DFT results

Task: estimate the r²SCAN+U result for cuprous ferrite in P4₁2₁2, #92.
Answer: bulk modulus 88 GPa
Experimentally, CuFeO2 (delafossite) has a bulk modulus of 156 GPa (powder, 3rd-order Birch-Murnaghan fit to 10 GPa, high-pressure XRD).

Q: What does r2SCAN meta-GGA give for BaZr₄Si₂ in P4₂/mnm, #136?
A: The density is 5.47 g/cm³, the energy above competing phases is 389 meV/atom, the cohesive energy is 5.20 eV/atom and the states at Fermi level is 0.69 per eV per atom.

Q: What does r²SCAN+rVV10 give for Ge₃As₆S in C2/m, #12?
A: The formation energy is -0.09 eV/atom.

Q: What does r2SCAN meta-GGA give for beryllium selenide in P6₃/mmc, #194?
A: The net magnetic moment is 0.00 μB/atom.

Task: estimate the r²SCAN+rVV10 result for Zn₂O(CN₂) in P4̄m2, #115.
Answer: density 4.20 g/cm³, energy above competing phases 12 meV/atom and cohesive energy 4.57 eV/atom

Q: What does r2SCAN meta-GGA give for PtZn2 in P63/mmc (no spin)?
A: The formation energy is -0.42 eV/atom.

Task: estimate the r²SCAN+U result for CuBeO₂ in P4₂/mmc, #131.
Answer: net magnetic moment 0.00 μB/atom

Task: estimate the r²SCAN+U result for beta-cobalt pyroarsenate in C2/m, #12.
Answer: mass that the first step gives off as O2 2.8 %

Q: What does r²SCAN+rVV10 give for InMoO₄(O₂) in P2₁/m, #11?
A: The largest atomic moment is 0.56 μB, the magnetisation is 0.00 T and the lead of parallel spins over the best other order is -8 meV per magnetic atom.

Q: What does AMSET (on r²SCAN's bands) give for Bi₂Mg₁₀Te₇ in P2₁, #4 (light: 520, lifetime: 1, gap: HSE06, bands: semilocal)?
A: The mobility of electrons in the cell is 25.6 cm²/(V s) and the mobility of holes in the cell is 4.1 cm²/(V s).

Q: What does r²SCAN+rVV10 give for LiZn₂ScS₄ in P3m1, #156?
A: The bulk modulus is 67 GPa.

Q: What does r2SCAN meta-GGA give for V₃Fe₃Sn₄ in P4/mmm, #123?
A: The largest atomic moment is 3.03 μB, the magnetisation is 0.42 T, the size of the spin polarisation at Fermi level is 5 % and the lead of parallel spins over the best other order is 4 meV per magnetic atom.

Task: estimate the the RPA on the volume (on r²SCAN's orbitals) result for PdAu₂ in Immm, #71.
Answer: volume by the RPA 16.34 Å³ per atom

Task: estimate the r2SCAN meta-GGA result for Y2CoTi2N5 in C2/c.
Answer: largest atomic moment 2.00 μB, magnetisation 0.00 T, size of the spin polarisation at Fermi level 0.00 % and lead of parallel spins over the best other order -10 meV per magnetic atom

Q: What does r²SCAN+rVV10 give for Y₂ScNi₂Bi₅ in I4̄m2, #119?
A: The formation energy is -0.62 eV/atom.

Task: estimate the r2SCAN meta-GGA result for the (213) surface plane of TiFeAl₂ in I4/mmm, #139 (remark: perhaps lowered by a distortion).
Answer: surface energy 1.68 J/m2